DFT results

r²SCAN predicts that the (100) surface plane of UVC₂ (Pnma, #62) (film thickness 5.5 Å) (remark: doubtful) has a specific surface energy of 3.00 J m-2.
GGA-PBEsol gives the (010) surface plane of Rb₂AgTaS₄ (Fddd, #70) (film thickness 10.1 Å) a specific surface energy of 0.24 J m-2.
HSE gives the (010) surface plane of Cu₂CdGeS₃Te (Cm, #8) (film thickness 15.8 Å) a specific surface energy of 0.38 J m-2.
HISS gives the (110) surface plane of HfZr₃CN₃ (P4mm, #99) (film thickness 11.4 Å) (remark: doubtful: it includes the strain energy of another functional's geometry) a specific surface energy of 1.72 J m-2.
HISS predicts that the (100) surface plane of AgHg₂AlS₄ (I-42m, #121) (film thickness 8.6 Å) (remark: doubtful: it includes the strain energy of another functional's geometry) has a specific surface energy of 0.40 J m-2.
SevenNet-0 (machine-learned potential) gives the (11-20) surface plane of Sc₃HfPd₄ (R-3m, #166) (film thickness 11.6 Å) a specific surface energy of 1.00 J m-2.
rMS-RPBEl gives the (010) surface of BaMgSi (Pnma) (7.1 Å film) a specific surface energy of 0.70 J m-2.
vdW-DF2 gives the (100) surface plane of PbCdSnTe₃ (Imm2, #44) (film thickness 6.6 Å) (remark: doubtful: it includes the strain energy of another functional's geometry) a specific surface energy of 0.39 J m-2.
SOGGA gives the (10-10) surface plane of Sc₂Ni₃Si (P6₃/mmc, #194) (film thickness 12.8 Å) (remark: doubtful: it includes the strain energy of another functional's geometry) a specific surface energy of 2.16 J m-2.
PET-OMat-S (machine-learned potential) predicts that the (110) surface of Ge4C (C2/m) (7.2 Å film) has a specific surface energy of 0.77 J m-2.
LDA+U gives the (11-20) surface plane of KUF₆ (R-3, #148) (film thickness 11.5 Å) (remark: doubtful: it includes the strain energy of another functional's geometry) a specific surface energy of 0.14 J m-2.
GGA-PBEsol gives the (100) surface plane of Mg₂Ir₂Si (P4/mbm, #127) (film thickness 9.1 Å) a specific surface energy of 1.99 J m-2.
GGA-PBEsol predicts that the (100) surface of ThFe2Si2 (I4/mmm) (4.0 Å film) has a specific surface energy of 2.23 J m-2.
LDA predicts that the (010) surface plane of ScNbCo₂Sb₂ (Pmn2₁, #31) (film thickness 8.4 Å) (remark: doubtful: it includes the strain energy of another functional's geometry) has a specific surface energy of 2.36 J m-2.
r²SCAN gives the (110) surface plane of Ti₄CoAg (P4/mmm, #123) (film thickness 8.3 Å) a specific surface energy of 1.97 J m-2.
LDA gives the (10-10) surface plane of V₅Cr (P6₃/mmc, #194) (film thickness 8.5 Å) (remark: doubtful: it includes the strain energy of another functional's geometry) a specific surface energy of 3.06 J m-2.
optB86b-vdW predicts that the (11-20) surface plane of Co₂AgAl₄ (R-3m, #166) (film thickness 7.0 Å) (remark: doubtful: it includes the strain energy of another functional's geometry) has a specific surface energy of 1.67 J m-2.
HSE gives the (311) surface plane of L12 FePd₃ (Pm-3m, #221) (film thickness 4.6 Å) (remark: doubtful: it includes the strain energy of another functional's geometry) a specific surface energy of 1.59 J m-2.
PET-MAD-S 1.6 (machine-learned potential) predicts that the (110) surface plane of RuRh₄Al₅ (P4/mmm, #123) (film thickness 8.4 Å) has a specific surface energy of 2.22 J m-2.
r²SCAN+SOC gives the (110) surface of TaPt4 (I4/m) (13.3 Å film) (remark: doubtful: it includes the strain energy of another functional's geometry) a specific surface energy of 2.27 J m-2.
vdW-DF3-opt1 gives the (010) surface plane of ordered In₀.₅Ga₀.₅S (P2₁/m, #11) (film thickness 7.3 Å) (remark: doubtful: it includes the strain energy of another functional's geometry) a specific surface energy of 0.32 J m-2.
r²SCAN predicts that the (001) surface plane of gamma-CsPbI₃ (film thickness 8.8 Å) has a specific surface energy of 0.14 J m-2.
PET-MAD-S 1.6 (machine-learned potential) predicts that the (110) surface of Sc2RuPd (P4/mmm) (6.8 Å film) has a specific surface energy of 1.88 J m-2.
PET-OMat-S (machine-learned potential) predicts that the (100) surface of SrCa4Ag2 (P21/m) (7.7 Å film) has a specific surface energy of 0.48 J m-2.
PET-OMAD-S (machine-learned potential) gives the (110) surface plane of Mg₂La₃Ag (P4/mmm, #123) (film thickness 11.0 Å) a specific surface energy of 0.69 J m-2.
HSE gives the (100) surface plane of ZrNiSi (Imm2, #44) (film thickness 7.8 Å) (remark: doubtful: it includes the strain energy of another functional's geometry) a specific surface energy of 2.36 J m-2.
HSE gives the (001) surface plane of Rb (I4/mmm, #139) (film thickness 5.3 Å) (remark: doubtful: it includes the strain energy of another functional's geometry) a specific surface energy of 0.09 J m-2.
r²SCAN gives the (110) surface plane of MgY₅Sc₄ (P4/mmm, #123) (film thickness 4.9 Å) (remark: doubtful: it includes the strain energy of another functional's geometry) a specific surface energy of 1.02 J m-2.
PBEsol+U+SOC predicts that the (010) surface plane of ZnVO₃ (Cmcm, #63) (film thickness 5.1 Å) (remark: doubtful: it includes the strain energy of another functional's geometry) has a specific surface energy of 0.77 J m-2.
PET-OMat-S (machine-learned potential) predicts that the (10-10) surface plane of AuPd₂InSn₂ (P-3m1, #164) (film thickness 4.0 Å) has a specific surface energy of 0.54 J m-2.
GGA-PBEsol predicts that the (110) surface of Ta5Nb3 (P4/mmm) (7.0 Å film) has a specific surface energy of 2.49 J m-2.
HISS predicts that the (111) surface plane of VW (Fd-3m, #227) (film thickness 14.1 Å) (remark: doubtful: it includes the strain energy of another functional's geometry) has a specific surface energy of 3.42 J m-2.